Computed values

With DD-RSH-CAM, we obtain for a boron-on-tellurium substitution (B$_{\mathrm{Te}}$) in tellurantimony (Sb$_{2}$Te$_{3}$) (substitutional on Wyckoff letter c (multiplicity 6), antimony coordination number 3, mean neighbour distance 3.00 Å) a distance from the B atom to its nearest neighbour, Te (charge -1) of 2.25 Å, a displacement of the B atom from the lattice site (charge -1) of 0.44 Å, a distance from the B atom to its nearest neighbour, Sb (charge -2) of 2.26 Å, a displacement of the B atom from the lattice site (charge -2) of 0.64 Å, a distance from the B atom to its nearest neighbour, Sb (charge -3) of 2.21 Å and a displacement of the B atom from the lattice site (charge -3) of 0.59 Å. Calculations on a surface Al atom (bonded to 6 Ni and 2 Al, and to Cl of the adsorbate; 0.2 Å above the adsorbate-free surface's top heavy atom; one of 4 alike) beside intact adsorbed MoCl5 on pristine NiAl(110) (areal coverage of 1.08 per square nanometer) with RPBE ΔSCF on r2SCAN+rVV10 geometries (remark: its lab check passed, but had no case like this; may be in another magnetic state) yield a core-level Al 2p3/2 binding-energy shift (relative to the substrate's own line) of -0.14 eV.